La6Cu2C (P21/c), neutral lanthanum vacancy (V_{La}), Wyckoff 4e, x = 0.12, y = 0.2, z = 0.44, lanthanum-rich growth conditions; r2SCAN; E_f 1.88 eV